RPBE//rev-vdW-DF2 gives the reaction Ta(NH2)F5* → Ta(NH)F5* + H* on N-terminated ε-TaN(10-11) (remark: this method puts whole depositions too far uphill; a bond is so stretched that an adsorbate may be little more than its pieces) a reaction energy (each species adsorbed separately) of -1.29 eV.
RPBE//r²SCAN+rVV10 predicts that the etch step (*Ge)SiCl3 + *Ge-Cl → *Ge-*Ge + SiCl4(g), where the two that stay were already bonded before the step (SiCl4 leaving, with a neighbour's Cl; once the site has reacted with 2 HCl) on Cl-terminated Si$_{0.5}$Ge$_{0.5}$(100)-(2×1) with one Cl per dimer atom (surface Si with pre-reaction bonds to Cl of 2.03, 2.03 and 2.04 Å and to Ge of 2.43 Å, of which the 2.43 Å one breaks, lateral cell area 1.22 nm²) (remark: r2SCAN+rVV10 missed its lab check on desorption; includes the strain of a crowded layer; may include the relief of strain in an etched pit; one random arrangement of the alloy) has a reaction energy (to the separated products) of -1.12 eV.
r²SCAN+rVV10//rev-vdW-DF2 predicts that CF$_3$C(O)CC(CF$_3$)O* dissociation into CC(CF$_3$)O* and CF$_3$CO* on Rh(111) (remark: not checked against measurements; the slab's lower magnetic state isn't used) has a reaction energy (each species adsorbed separately) of -0.39 eV.
rev-vdW-DF2//r²SCAN+rVV10 gives the reaction Al (second layer) + Ge (top layer) → Al (top layer) + Ge (second layer) (direct exchange between the top two layers; the two bonded atoms swap places directly, with no adatom or vacancy to help) on clean Si(001)-(2×1) with a top layer of Ge (2.36 nm² surface cell) (remark: not checked against measurements) a reaction energy of -0.49 eV and a reaction energy (to the product, at the best site found) of -0.35 eV.
ωB97M-V//r²SCAN+rVV10 predicts that the reaction [C6H6N]* + Ru(EtCp)2 → EtCp* + [C6H6N]Ru(EtCp)* (Ru(EtCp)2 = bis(ethylcyclopentadienyl)ruthenium) at a full inhibitor layer of aniline (bound by aniline + OH* → C6H6N* + H2O; 2.3 per nm²) on hydroxylated m-ZrO$_2$($\bar{1}$11) slab carrying 4.5 bridging OH per nm² (1.33 nm² supercell) (remark: not checked against measurements) has a reaction energy (from the separated reactants to the adsorbed products) of 0.98 eV.
rev-vdW-DF2 predicts that Al(CH$_3$)Cl$_2$(ads) → Al(CH$_3$)Cl(ads) + Cl(ads) on the Ru(0001) surface (remark: this method puts whole depositions too far uphill; a bond is so stretched that an adsorbate may be little more than its pieces) has a reaction energy (each species adsorbed separately) of -0.09 eV.
r²SCAN+rVV10 predicts that the etch step (*O)2HfF2 + HF(g) → (*O)HfF3 + *OH (HF breaking the Hf-O back bond; once the site has reacted with 1 HF; Hf in place of the reacting Si atom; the site also has a dative bond to *OH) on α-cristobalite SiO$_2$(101) slab terminated by 4.9 single Si–OH groups per nm² of surface (1.63 nm² surface cell) (remark: not checked against measurements; other bonds change too) has a reaction energy (from the separated reactants to the product, at the best site found) of -0.71 eV.
rev-vdW-DF2 gives MoO(C$_6$H$_6$)* dissociation into MoO* and C$_6$H$_6$* on Mo(111) (remark: this method puts whole depositions too far uphill) a reaction energy (each species adsorbed separately) of 0.28 eV.
RPBE//rev-vdW-DF2 gives the reaction C2H4* → CH2CH* + H* on Co(0001) (remark: not checked against measurements) a reaction energy (each species adsorbed separately) of 0.15 eV.
HSE06-D3(BJ)//r²SCAN+rVV10 predicts that the reaction O-H* + HfCpCl3 → O-HfCl3* + CpH (HfCpCl3 = trichloro(cyclopentadienyl)hafnium) on amorphous HfO$_2$ with 6.7 OH/nm² (1.19 nm² supercell) (remark: not checked against measurements; one patch of a glass that a learned potential made) has a reaction energy (from the separated reactants to the adsorbed products) of -1.82 eV, a reaction energy (from the separated reactants to the separated products) of -1.55 eV and a desorption energy of the gaseous product of 0.27 eV.
r²SCAN+rVV10 gives the reaction O-H* + HfCp2Cl2 → O-Hf(C5H5)Cl2* + CpH (HfCp2Cl2 = dichlorobis(cyclopentadienyl)hafnium) on model native oxide of Mo: a-MoO$_3$, 4.1 OH nm⁻² (1.46 nm² supercell) (remark: not checked against measurements; includes a surface proton's move; one patch of a glass that a learned potential made) a reaction energy (from the separated reactants to the separated products) of -0.69 eV.
r²SCAN+rVV10//rev-vdW-DF2 predicts that the reaction Co(tmeda)* → Co* + tmeda* on Al/Co-terminated CoAl(110) (tmeda: tetramethylethylenediamine) (remark: this method puts whole depositions too far uphill; the energy of spin polarization is rev-vdW-DF2's; the program warned about an electronic state; the slab's lower magnetic state isn't used) has a reaction energy (each species adsorbed separately) of 1.23 eV.
optB88-vdW//r²SCAN+rVV10 gives the reaction [C4H9O3P]H* + HfCl4 → [C4H9O3P]HfCl3* + HCl at a full inhibitor layer of butylphosphonic acid (bound by BuPO3H2 → PC4H10O3* + H*; 3.8 per nm²) on bare TiSi$_2$(001) in the C54 phase (1.57 nm² supercell) (remark: not checked against measurements; a chelated product may be lower; the slab has a lower form) a reaction energy (from the separated reactants to the adsorbed products) of -0.86 eV and a reaction energy (from the separated reactants to the separated products) of -0.97 eV.
HSE06-D3(BJ)//r²SCAN+rVV10 gives the etch step *Mg + *OH + HCl(g) → *Mg-Cl + H2O(g) (HCl turning OH into H2O; once the site has reacted with 1 HCl) on bare MgO(100) (1.41 nm² cell) (remark: not checked against measurements; other bonds change too) a reaction energy (from the separated reactants to the separated products, at the best site found) of 0.36 eV.
optB88-vdW//r²SCAN+rVV10 predicts that the reaction HfCl4 → HfCl3* + Cl* at a full inhibitor layer of acetic acid (bound by AcOH + OH* → C2H3O2* + H2O; 5.7 per nm²) on wurtzite CoO(0001) with 5.7 bridging OH per nm² (a model of cobalt's native oxide) (1.40 nm² cell) (remark: not checked against measurements; in the adsorbed product the ligand only bridges to the surface; this method nearly closes the oxide's gap) has a reaction energy (from the separated reactants to the adsorbed products) of 0.50 eV.
r²SCAN+rVV10 predicts that the reaction C2H4(g) → C2H4* (addition to dangling bonds; one C atom bonds to each site) at two neighbouring atoms of a step's edge (bare Si and bare Si) on 4H-SiC(000$\bar{1}$) with single-bilayer steps and hydrogen passivation everywhere but the reaction site (2.62 nm² surface cell) (remark: not checked against measurements; a structure isn't fully relaxed; its electronic state is in doubt) has a reaction energy (from the separated reactants to the product) of -3.51 eV.